DFT results

The (110) surface of Sc3AuGa2 (P4/mmm) (7.2 Å film) was studied in DFT-r2SCAN, where its average nearest-neighbor distance ⟨d$_{NN}$⟩ equals 2.856 angstrom, its slab thickness between the outermost nuclei equals 5.148 angstrom and its minimum interatomic distance equals 2.756 angstrom. Within DFT-r2SCAN, the (101) face of AlFrGe (P4/nmm, No. 129) (film 7.9 angstroms in thickness) is found to have an average nearest-neighbor distance ⟨d$_{NN}$⟩ of 2.888 angstrom, a slab thickness between the outermost nuclei of 8.656 angstrom and a minimum interatomic distance of 2.480 angstrom. A thin (100)-oriented layer of Ag$_{3}$Au$_{4}$Pd (film thickness ca. 10 Å, Miller indices {110} in the underlying tetragonal lattice, Cd substitution at the outermost Ag positions) was studied in DFT-PBEsol, where its average nearest-neighbor distance ⟨d$_{NN}$⟩ equals 2.821 angstrom, its height difference Δz between the highest and lowest atoms equals 8.468 angstrom and its separation between a replacement atom and the closest atom in the rest of the thin film equals 2.860 angstrom. Within DFT-r2SCAN, the (010) face of In$_{2}$Mg (Cm, No. 8) (film 6.7 angstroms in thickness) is found to have an average nearest-neighbor distance ⟨d$_{NN}$⟩ of 3.008 angstrom, a slab thickness between the outermost nuclei of 6.058 angstrom and a minimum interatomic distance of 2.940 angstrom. Within DFT-PBEsol, ZnAl2Se2S2 (P-42m) (remark: doubtful) is found to have an average nearest-neighbor distance ⟨d$_{NN}$⟩ of 2.342 angstrom. A freestanding sheet of Co$_{2}$MnSe$_{6}$ (C2/m, No. 12) (N = 2 layers) was studied in rVV10, where its average nearest-neighbor distance ⟨d$_{NN}$⟩ equals 2.407 angstrom, its height difference Δz between the highest and lowest atoms equals 8.470 angstrom and its mean layer spacing equals 5.541 angstrom. The (110) face of W$_{2}$NbGe$_{2}$Si$_{4}$ (I4mm, No. 107) (film 6.9 angstroms in thickness) was studied in DFT-r2SCAN, where its average nearest-neighbor distance ⟨d$_{NN}$⟩ equals 2.563 angstrom, its slab thickness between the outermost nuclei equals 4.935 angstrom and its minimum interatomic distance equals 2.463 angstrom. Within DFT-r2SCAN, the (110) surface of YSc2Al (P4mm) (9.4 Å film) is found to have an average nearest-neighbor distance ⟨d$_{NN}$⟩ of 2.996 angstrom, a slab thickness between the outermost nuclei of 7.433 angstrom and a minimum interatomic distance of 2.867 angstrom. Within DFT-r2SCAN, the (110) surface of Ta3Ag2 (I4/mmm) (7.1 Å film) is found to have an average nearest-neighbor distance ⟨d$_{NN}$⟩ of 2.760 angstrom, a slab thickness between the outermost nuclei of 4.831 angstrom and a minimum interatomic distance of 2.717 angstrom. Within DFT-r2SCAN, the (11-20) face of AlZnV$_{4}$C$_{2}$ (P-6m2, No. 187) (film 5.8 angstroms in thickness) is found to have an average nearest-neighbor distance ⟨d$_{NN}$⟩ of 2.100 angstrom, a slab thickness between the outermost nuclei of 4.378 angstrom and a minimum interatomic distance of 1.902 angstrom. A freestanding sheet of PtSnVSe$_{6}$ (Cm, No. 8) (1 monolayer) was studied in r2SCAN+D3(BJ), where its average nearest-neighbor distance ⟨d$_{NN}$⟩ equals 2.517 angstrom, its height difference Δz between the highest and lowest atoms equals 3.179 angstrom, its unit-cell edge length a equals 3.677 angstrom and its unit cell dimension b equals 18.48 angstrom. Within DFT-r2SCAN, the (010) face of In$_{2}$AgNi (Imm2, No. 44) (film 6.5 angstroms in thickness) is found to have an average nearest-neighbor distance ⟨d$_{NN}$⟩ of 2.649 angstrom, a slab thickness between the outermost nuclei of 5.463 angstrom and a minimum interatomic distance of 2.569 angstrom. The (11-20) face of NaKTeBr$_{6}$ (P312, No. 149) (film 7.3 angstroms in thickness) was studied in DFT-r2SCAN, where its average nearest-neighbor distance ⟨d$_{NN}$⟩ equals 2.774 angstrom, its slab thickness between the outermost nuclei equals 7.616 angstrom and its minimum interatomic distance equals 2.589 angstrom. The (001) surface of HfPdAu2 (Pmmn) (20.0 Å film) was studied in DFT-r2SCAN, where its average nearest-neighbor distance ⟨d$_{NN}$⟩ equals 2.821 angstrom, its slab thickness between the outermost nuclei equals 18.33 angstrom and its minimum interatomic distance equals 2.773 angstrom. The (001) face of In$_{6}$La$_{5}$Sr (Immm, No. 71) (film 8.3 angstroms in thickness) was studied in DFT-r2SCAN, where its average nearest-neighbor distance ⟨d$_{NN}$⟩ equals 3.387 angstrom, its slab thickness between the outermost nuclei equals 5.968 angstrom and its minimum interatomic distance equals 3.363 angstrom. Within DFT-r2SCAN, the (010) surface of CaYO4 (Cm) (3.7 Å film) is found to have an average nearest-neighbor distance ⟨d$_{NN}$⟩ of 1.876 angstrom, a slab thickness between the outermost nuclei of 1.970 angstrom and a minimum interatomic distance of 1.367 angstrom. The (001) face of Au$_{3}$Pd$_{2}$La$_{2}$ (C2/m, No. 12) (film 6.7 angstroms in thickness) was studied in DFT-r2SCAN, where its average nearest-neighbor distance ⟨d$_{NN}$⟩ equals 2.866 angstrom, its slab thickness between the outermost nuclei equals 5.743 angstrom and its minimum interatomic distance equals 2.788 angstrom. The (101) face of Ga$_{4}$V$_{2}$Sc (I4/mmm, No. 139) (film 16.0 angstroms in thickness) was studied in DFT-r2SCAN, where its average nearest-neighbor distance ⟨d$_{NN}$⟩ equals 2.573 angstrom, its slab thickness between the outermost nuclei equals 14.59 angstrom and its minimum interatomic distance equals 2.414 angstrom. Within DFT-PBEsol, a thin (100)-oriented layer of PtIr$_{2}$Fe (thickness ~8 Å, Co replacing the outermost Fe atoms) is found to have an average nearest-neighbor distance ⟨d$_{NN}$⟩ of 2.569 angstrom, a height difference Δz between the highest and lowest atoms of 5.713 angstrom and a separation between a replacement atom and the closest atom in the rest of the thin film of 2.559 angstrom. A (010) film of Au3In2Sn (about 8 Å thick (on the ordered crystal's own axes), with Ag for the outermost In) was studied in DFT-PBEsol, where its average nearest-neighbor distance ⟨d$_{NN}$⟩ equals 2.734 angstrom, its height difference Δz between the highest and lowest atoms equals 6.589 angstrom and its separation between a replacement atom and the closest atom in the rest of the thin film equals 2.709 angstrom. Within DFT-PBEsol, the (001) face of PbY$_{2}$Te$_{4}$ (C2/m, No. 12) (film 6.8 angstroms in thickness) is found to have an average nearest-neighbor distance ⟨d$_{NN}$⟩ of 2.963 angstrom, a slab thickness between the outermost nuclei of 4.774 angstrom and a minimum interatomic distance of 2.904 angstrom. The (010) surface of Sc2InN3 (Pmmn) (9.1 Å film) was studied in DFT-r2SCAN, where its average nearest-neighbor distance ⟨d$_{NN}$⟩ equals 2.218 angstrom, its slab thickness between the outermost nuclei equals 6.920 angstrom and its minimum interatomic distance equals 2.167 angstrom. The (11-20) face of CuYSi (P6$_{3}$/mmc, No. 194) (film 10.2 angstroms in thickness) was studied in DFT-r2SCAN, where its average nearest-neighbor distance ⟨d$_{NN}$⟩ equals 2.528 angstrom, its slab thickness between the outermost nuclei equals 8.260 angstrom and its minimum interatomic distance equals 2.323 angstrom. Within DFT-r2SCAN, the (010) face of Sn$_{4}$Pd$_{2}$La$_{3}$ (C2/m, No. 12) (film 9.4 angstroms in thickness) is found to have an average nearest-neighbor distance ⟨d$_{NN}$⟩ of 2.823 angstrom, a slab thickness between the outermost nuclei of 7.333 angstrom and a minimum interatomic distance of 2.625 angstrom. The (10-10) face of ZrYN$_{2}$ (R-3m, No. 166) (film 9.5 angstroms in thickness) was studied in DFT-r2SCAN, where its average nearest-neighbor distance ⟨d$_{NN}$⟩ equals 2.194 angstrom, its slab thickness between the outermost nuclei equals 8.597 angstrom and its minimum interatomic distance equals 1.968 angstrom. Within DFT-r2SCAN, the (11-20) face of Al$_{2}$NP (R3m, No. 160) (film 5.2 angstroms in thickness) is found to have an average nearest-neighbor distance ⟨d$_{NN}$⟩ of 1.961 angstrom, a slab thickness between the outermost nuclei of 4.288 angstrom and a minimum interatomic distance of 1.800 angstrom. The (10-11) face of Sn$_{4}$Ir$_{3}$ (R-3m, No. 166) (film 10.7 angstroms in thickness) was studied in DFT-r2SCAN, where its average nearest-neighbor distance ⟨d$_{NN}$⟩ equals 2.666 angstrom, its slab thickness between the outermost nuclei equals 8.982 angstrom and its minimum interatomic distance equals 2.632 angstrom. A freestanding sheet of ZnPbSe$_{2}$ (P6$_{3}$mc, No. 186) (N = 2 layers) was studied in rev-vdW-DF2, where its average nearest-neighbor distance ⟨d$_{NN}$⟩ equals 2.585 angstrom, its height difference Δz between the highest and lowest atoms equals 12.97 angstrom and its mean layer spacing equals 7.998 angstrom. The (100) face of Mg$_{5}$Sb (Cmmm, No. 65) (film 8.9 angstroms in thickness) was studied in DFT-r2SCAN, where its average nearest-neighbor distance ⟨d$_{NN}$⟩ equals 3.122 angstrom, its slab thickness between the outermost nuclei equals 7.098 angstrom and its minimum interatomic distance equals 3.098 angstrom. Within DFT-PBEsol, a thin (110)-oriented layer of Mg$_{3}$CaSr$_{2}$ (about 9 Å thick, orientation given in the ordered crystal's axes, with yttrium in place of the outermost calcium) is found to have an average nearest-neighbor distance ⟨d$_{NN}$⟩ of 3.383 angstrom, a height difference Δz between the highest and lowest atoms of 5.934 angstrom and a separation between a replacement atom and the closest atom in the rest of the thin film of 3.205 angstrom. Within DFT-r2SCAN, the (110) surface of CrFeSi (F-43m) (16.8 Å film) is found to have an average nearest-neighbor distance ⟨d$_{NN}$⟩ of 2.266 angstrom, a slab thickness between the outermost nuclei of 14.93 angstrom and a minimum interatomic distance of 2.188 angstrom. The (101) surface of Ag6Al (I4/mmm) (8.7 Å film) was studied in DFT-r2SCAN, where its average nearest-neighbor distance ⟨d$_{NN}$⟩ equals 2.745 angstrom, its slab thickness between the outermost nuclei equals 7.990 angstrom and its minimum interatomic distance equals 2.621 angstrom.